Compound & System & Method & Remark & Bader charge of K (at the easiest hop's saddle) [e] & Bader volume of K (at the easiest hop's saddle) [Å³] & Magnetic moment of K (at the easiest hop's saddle) [μB] & Distance from K to its nearest atom (at the easiest hop's saddle) [Å] \\
\hline
K atom inserted into amorphous Ru50Ti50 & seeded in the largest open-volume sites and relaxed, site-averaged & r2SCAN & a learned potential made the glass & 0.50 & 14.8 & 0 & 2.61 \\